Computed values

| formula | space group | method | cell parameter a [Å] | lattice constant b [Å] | lattice constant c [Å] | D_calc [g cm⁻³] | average nearest-neighbor distance [Å] | angle β between the conventional lattice vectors a and c [°] |
|---|---|---|---|---|---|---|---|---|
| Ni8As2P | C2/m, monoclinic | DFT-r2SCAN | 12.77 | 3.754 | 5.718 | 8.638 | 2.278 | 114.2 |
| Rh3Co4Ni | Pm, monoclinic | DFT-PBEsol | 5.128 | 2.582 | 7.095 | 10.66 | 2.458 | 90.08 |